Computed values

gas-phase silylation reaction TiF$_{4}$ + Si$_{2}$Cl$_{6}$ → Ti(SiCl$_{3}$)F$_{3}$ + SiCl$_{3}$F by ωB97X-D3(BJ) -> d(Ti-F) for the reacting bond of reactant 1 1.74 angstrom, Mayer bond index for the Ti-F bond that reacts in the first reactant 0.98, atomic charge of Ti in the first reactant from Hirshfeld population analysis 0.84 e, bond length r(Si–Si) for the reacting bond of reactant 2 2.31 angstrom, bond order (Mayer) of the second reactant's Si-Si bond involved in the reaction 0.90, Hirshfeld partial charge on Si at the reaction site of the second reactant 0.24 e